Computed values

We ran LDA+U on PdO2 (R-3m) and found that its lowest zone-center optical phonon frequency (negative if imaginary) is 509.4 cm^-1.
When Mn6N (P-31m) (+1.6% biaxial strain in the (0001) plane) is calculated with r²SCAN, the lowest zone-center optical phonon frequency (negative if imaginary) is 172.2 cm^-1.
When tetragonal MoSi2Ta5 (P-4m2, No. 115) is calculated with PET-MAD-S 1.6 (machine-learned potential), the lowest zone-center optical phonon frequency (negative if imaginary) is 105.6 cm^-1.
When orthorhombic CaLaMg4 (Immm, No. 71) is calculated with PET-OMat-S (machine-learned potential), the lowest zone-center optical phonon frequency (negative if imaginary) is 50.73 cm^-1.
We ran r²SCAN on LiNbO3-type lithium metatantalate and found that its lowest zone-center optical phonon frequency (negative if imaginary) is 144.8 cm^-1, its direction-averaged lattice contribution to the thermal conductivity at 300 K is 6.666 W/(m·K), its lattice contribution to the thermal conductivity normal to the c axis at 300 K is 5.828 W/(m·K), its κ_ph ∥ c at 300 K is 8.343 W/(m·K) and its isotropic average of the lattice thermal conductivity tensor at 300 K in the absence of isotopic disorder is 6.679 W/(m·K). When it is measured, the thermal conductivity is 4.2 W/(m K) (single crystal) and the thermal conductivity is 4.4 W/(m K) (298 K).
We ran PET-MAD-S 1.6 (machine-learned potential) on tetragonal F6K2NaZn (I4/m, No. 87) (remark: doubtful) and found that its lowest zone-center optical phonon frequency (negative if imaginary) is 21.03 cm^-1.
We ran rVV10 on Y2SSe2 (R-3m) (on the lattice of Bi2SSe2) and found that its lowest zone-center optical phonon frequency (negative if imaginary) is 49.68 cm^-1.
When rock-salt zinc monoxide (Fm-3m, No. 225) ([001] axis strained uniaxially by -0.5%) is calculated with r²SCAN, the lowest zone-center optical phonon frequency (negative if imaginary) is 233.1 cm^-1.
When monoclinic Ba2Nb2O7 (C2/m, No. 12) ([010] axis strained uniaxially by +1.5%) is calculated with PBEsol, the lowest zone-center optical phonon frequency (negative if imaginary) is 57.98 cm^-1, the orientationally averaged electronic relative permittivity ε_r,∞ is 3.341 and the zero-frequency electronic refractive index (directional average) is 1.828.
When MgCdO2 (I-42d) is calculated with PET-MAD-S 1.6 (machine-learned potential), the lowest zone-center optical phonon frequency (negative if imaginary) is 101.7 cm^-1, the direction-averaged lattice contribution to the thermal conductivity at 300 K is 14.60 W/(m·K), the lattice contribution to the thermal conductivity normal to the c axis at 300 K is 14.81 W/(m·K), the κ_ph ∥ c at 300 K is 14.19 W/(m·K) and the isotropic average of the lattice thermal conductivity tensor at 300 K in the absence of isotopic disorder is 15.29 W/(m·K).
When tetragonal AlMg3Y4 (P4/mmm, No. 123) is calculated with PBEsol, the lowest zone-center optical phonon frequency (negative if imaginary) is 70.02 cm^-1, the phonon-limited in-plane resistivity ρ_ab at 300 K is 79.45 μΩ cm, the phonon-limited electrical resistivity ρ_c at 300 K is 96.02 μΩ cm, the λ is 0.429 and the electronic mean free path ℓ at 300 K is 2.855 nm.
We ran PBEsol on SnSi3 (R-3m) (-3% biaxial strain in the (0001) plane) and found that its lowest zone-center optical phonon frequency (negative if imaginary) is 45.64 cm^-1.
When tetragonal Ni2Si2Sr (I4/mmm, No. 139) ((001) biaxial strain, ε = -3.6%) is calculated with MACE-MPA-0 (machine-learned potential), the lowest zone-center optical phonon frequency (negative if imaginary) is 118.6 cm^-1.
When Sn2F3I (Cmcm) is calculated with r²SCAN, the lowest zone-center optical phonon frequency (negative if imaginary) is -39.50 cm^-1, the orientationally averaged electronic relative permittivity ε_r,∞ is 4.570 and the zero-frequency electronic refractive index (directional average) is 2.138.
When Cd2SnSe2S2 (Fmm2) is calculated with r²SCAN, the lowest zone-center optical phonon frequency (negative if imaginary) is 54.24 cm^-1, the orientationally averaged electronic relative permittivity ε_r,∞ is 5.750 and the zero-frequency electronic refractive index (directional average) is 2.398.
When Ta2RuAl3 (P63/mmc) is calculated with MACE-MPA-0 (machine-learned potential), the lowest zone-center optical phonon frequency (negative if imaginary) is 76.00 cm^-1.
When NaBeN (Cmce) is calculated with PET-OMat-S (machine-learned potential), the lowest zone-center optical phonon frequency (negative if imaginary) is 80.46 cm^-1.
We ran r²SCAN on tetragonal GeN4SnZn2 (I-4, No. 82) ([001] axis strained uniaxially by +1%) and found that its lowest zone-center optical phonon frequency (negative if imaginary) is 154.4 cm^-1, its direction-averaged lattice contribution to the thermal conductivity at 300 K is 43.59 W/(m·K), its lattice contribution to the thermal conductivity normal to the c axis at 300 K is 42.28 W/(m·K), its κ_ph ∥ c at 300 K is 46.22 W/(m·K) and its isotropic average of the lattice thermal conductivity tensor at 300 K in the absence of isotopic disorder is 47.22 W/(m·K).
We ran PBEsol on rhombohedral AuS2Sc (R3m, No. 160) and found that its lowest zone-center optical phonon frequency (negative if imaginary) is -61.26 cm^-1.
When V9Ti2Re (Cmmm) (+3% biaxial strain in the (010) plane, other dimensions held) is calculated with PBEsol, the lowest zone-center optical phonon frequency (negative if imaginary) is 127.5 cm^-1.
We ran r²SCAN on rhombohedral thallium arsenic selenide (R3m, No. 160) and found that its lowest zone-center optical phonon frequency (negative if imaginary) is 18.97 cm^-1.
When tetragonal AgCuS4Tl2 (I-42m, No. 121) ((001) biaxial strain, ε = +3.6%) is calculated with r²SCAN, the lowest zone-center optical phonon frequency (negative if imaginary) is 43.78 cm^-1.
We ran LDA on HfFeIrZn (F-43m) (on the lattice of TiFeIrZn) and found that its lowest zone-center optical phonon frequency (negative if imaginary) is 194.2 cm^-1.
When tetragonal CoNiO2Te2 (P4mm, No. 99) (under biaxial strain of +2.4% in the (001) plane, other dimensions fixed) is calculated with r²SCAN (remark: doubtful), the lowest zone-center optical phonon frequency (negative if imaginary) is -346.7 cm^-1.